DFT results

La4Ni2CdSn (No. 11); r2SCAN; formation energy per atom -0.48 eV per atom
CuAlS2(11-20) surface (No. 160); HSE06, with the vacuum from r²SCAN+rVV10; HSE06 ionization potential 5.15 eV; EA (HSE06, most stable surface) 4.18 eV